Computed values

1. HgMg2ZnSeTe3 (Amm2): HSE06 average bond length from Mg to its 4 closest atoms 2.738 angstrom
2. Mg2Sn2P3Sb (C2): HSE06 average bond length from Mg to its 4 closest atoms 2.618 angstrom
3. calcium magnesium selenide (CaMg5Se6) (Cm): r2SCAN average bond length from Mg to its 4 closest atoms 2.586 angstrom, average bond length from Ca to its 4 closest atoms 2.803 angstrom